Calculated properties

orthorhombic Ge2HfO16SiSn4 (Fmmm, orthorhombic), +3.6% shear deformation between [001] and [010]
functional: PET-OMat-S+D3(BJ) (machine-learned potential)
energy relative to the unstrained cell: 2.272 meV/atom
shear stress: 1.771 GPa

cubic PdPtSi (F-43m, cubic), uniaxially strained by +3% along [001]
functional: PET-MAD-S 1.6 (machine-learned potential)
energy relative to the unstrained cell: 4.084 meV/atom
uniaxial stress, positive in tension: 2.478 GPa

10H-ZnS (P63mc), +4.5% uniaxial strain along [0001], other dimensions held
functional: GGA-PBE
energy relative to the unstrained cell: 15.84 meV/atom
uniaxial stress, positive in tension: 5.404 GPa

monoclinic O3SnZn (C2/m, monoclinic), uniaxially strained by +3.6% along [010]
functional: GGA-PBEsol
energy relative to the unstrained cell: 10.34 meV/atom
uniaxial stress, positive in tension: 7.468 GPa

trigonal HfN3TiZr (P3m1, trigonal), biaxially strained by -1.6% in the (0001) plane
functional: MACE-MPA-0 (machine-learned potential)
energy relative to the unstrained cell: 8.117 meV/atom
mean in-plane stress, positive in tension: -7.356 GPa

NaCl-type AsIn, uniaxially strained by -1.6% along [110]
functional: PET-MAD-S 1.6 (machine-learned potential)
energy relative to the unstrained cell: 1.148 meV/atom
uniaxial stress, positive in tension: -1.054 GPa

tetragonal AsBrNi2 (P-4m2, tetragonal), +3.6% [100] uniaxial strain, lateral dimensions fixed
functional: MACE-MPA-0 (machine-learned potential)
energy relative to the unstrained cell: 5.102 meV/atom
uniaxial stress, positive in tension: 2.321 GPa

rhombohedral CoNi4Si10 (R-3m, rhombohedral), uniaxially strained by -2% along [0001]
functional: GFN1-xTB (tight binding)
energy relative to the unstrained cell: 1.535 meV/atom
uniaxial stress, positive in tension: -1.937 GPa

β-N4Si3, biaxially strained by -2.4% in the (10-10) plane
functional: GGA-PBEsol
energy relative to the unstrained cell: 18.34 meV/atom
mean in-plane stress, positive in tension: -11.99 GPa

cubic NTb (Fm-3m, cubic), uniaxially strained by -0.8% along [111]
functional: PET-OMat-S (machine-learned potential)
energy relative to the unstrained cell: 0.837 meV/atom
uniaxial stress, positive in tension: -2.236 GPa

orthorhombic GePd2Si (Pmn2_1, orthorhombic), biaxially strained by -3% in the (010) plane
functional: PET-OMAD-S (machine-learned potential)
energy relative to the unstrained cell: 15.77 meV/atom
mean in-plane stress, positive in tension: -5.735 GPa

NTi, biaxially strained by +1.2% in the (001) plane
functional: SevenNet-l3i5 (machine-learned potential)
energy relative to the unstrained cell: 4.569 meV/atom
mean in-plane stress, positive in tension: 6.228 GPa

rhombohedral Al2S3 (R-3c, rhombohedral), biaxially strained by +1.5% in the (0001) plane
functional: GGA-PBEsol
energy relative to the unstrained cell: 4.813 meV/atom
mean in-plane stress, positive in tension: 3.071 GPa

tetragonal GaN6Sc5 (P4/mmm, tetragonal), biaxially strained by -2% in the (001) plane
functional: MACE-MPA-0+D3(BJ) (machine-learned potential)
energy relative to the unstrained cell: 12.46 meV/atom
mean in-plane stress, positive in tension: -9.552 GPa

orthorhombic Al4AsP3 (Amm2, orthorhombic), biaxially strained by +1% in the (001) plane
functional: PET-MAD-S 1.6 (machine-learned potential)
energy relative to the unstrained cell: 1.529 meV/atom
mean in-plane stress, positive in tension: 1.151 GPa

trigonal ClNSn (P3m1, trigonal), uniaxially strained by -3% along [1-100]
functional: PET-OMAD-S+D3(BJ) (machine-learned potential)
energy relative to the unstrained cell: 6.002 meV/atom
uniaxial stress, positive in tension: -3.809 GPa

MoS2Te2W, isolated sheet, +4% in-plane biaxial strain
functional: GGA-PBEsol
energy relative to the unstrained cell: 43.51 meV/atom
mean in-plane stress, positive in tension: 4.990 N/m

trigonal CdHgSTe (P3m1, trigonal), +2.4% [0001] uniaxial strain, lateral dimensions fixed
functional: GGA-PBEsol
energy relative to the unstrained cell: 3.939 meV/atom
uniaxial stress, positive in tension: 1.896 GPa

orthorhombic O2Ti (Pnma, orthorhombic), biaxially strained by +3% in the (010) plane
functional: MACE-MPA-0 (machine-learned potential)
remark: doubtful
energy relative to the unstrained cell: 18.28 meV/atom
mean in-plane stress, positive in tension: 5.443 GPa

Zn2PCl (P3m1), +2% biaxial strain in the (0001) plane
functional: SevenNet-l3i5+D3(BJ) (machine-learned potential)
energy relative to the unstrained cell: 6.186 meV/atom
mean in-plane stress, positive in tension: 2.104 GPa

rhombohedral AgF5Li4 (R-3m, rhombohedral), biaxially strained by +2% in the (0001) plane
functional: PET-MAD-S 1.6 (machine-learned potential)
energy relative to the unstrained cell: 3.488 meV/atom
mean in-plane stress, positive in tension: 2.924 GPa

cubic perovskite SrCoO3 (Pm-3m), +1% biaxial strain in the (001) plane
functional: PET-OMat-S (machine-learned potential)
energy relative to the unstrained cell: 0.759 meV/atom
mean in-plane stress, positive in tension: 1.017 GPa

B2 TiZn (Pm-3m), -1.6% biaxial strain in the (001) plane
functional: PET-MAD-S 1.6 (machine-learned potential)
energy relative to the unstrained cell: 0.745 meV/atom
mean in-plane stress, positive in tension: -0.336 GPa

W2MoS3Se3, sheet, +2.4% uniaxial strain in its plane, at right angles to a shortest lattice vector
functional: PET-MAD-S 1.6 (machine-learned potential)
energy relative to the unstrained cell: 6.757 meV/atom
uniaxial stress, positive in tension: 2.849 N/m